Simulation summary

At the r²SCAN level, NaLi3Ta4O12 in Im-3, #204 shows an E_form of -2.96 eV per atom.
At the r²SCAN level, Fe3Mn2Pt4Ni3 in P2/m, #10 (remark: not the ground state; doubtful: it includes the strain energy of another functional's geometry) shows an E_form of -0.28 eV per atom.
In experiments on MoC (simple hexagonal, P-6m2), the formation enthalpy is -8.4 kJ/mol (298 K). At the RPA@r2SCAN level, molybdenum monocarbide in P63/mmc, #194 shows an E_form of 0.09 eV per atom.
At the GGA-PBEsol level, AgAuCu3In in P-3m1 (P-3m1 order with 100% unlike pairs) shows an E_form of -0.01 eV per atom.
At the HSE06 level, CaSnS3 in Cmcm, #63 shows an E_form of -1.11 eV per atom.
According to LDA, Ru2VO6 in Cmmm, #65 (remark: doubtful: it includes the strain energy of another functional's geometry) has an E_form of -1.94 eV per atom.
At the HSE06 level, YSO in P1, #1 (remark: doubtful: it includes the strain energy of another functional's geometry) shows an E_form of -2.56 eV per atom.
At the r2SCAN+rVV10 level, BaSrSTe in R3m, #160 shows an E_form of -2.26 eV per atom.